{"formula": "scandium cobalt carbide (ScCoC2)", "sg": "P4/nmm", "xc": "r2SCAN meta-GGA", "magnetic moment [μB per atom]": 0.00}
{"formula": "Ca3SbO", "sg": "Pm-3m", "xc": "r2SCAN meta-GGA", "shear modulus [GPa]": 36, "Young's modulus [GPa]": 90}